PBEsol Born charges gives the cell's unreacted Si-H bonds (9, held in place) around the step SbH3(g) → SbH2* + H* (at two bonded surface atoms (bare Si and bare Si)) on Si(110) covered with hydrogen except at the reacting site (cell covering 1.3 square nanometres) (remark: not checked against measurements; rough, from few k-points) a total IR int. of their str. modes (before step, out-of-plane E-field) of 68 km/mol.

PBEsol Born charges predicts that the cell's unreacted O-H bonds (5, held in place) around the step O-H* + SiH2I2 → O-SiH2I* + HI on α-cristobalite SiO₂(101) surface with 4.9 single silanol groups per nm² (cell covering 1.6 square nanometres) (remark: not checked against measurements; the product may have lower forms; rough, from few k-points) has a sum of the infrared intensities of their stretching vibrations after the step, for light polarized along the surface normal of 35 km/mol.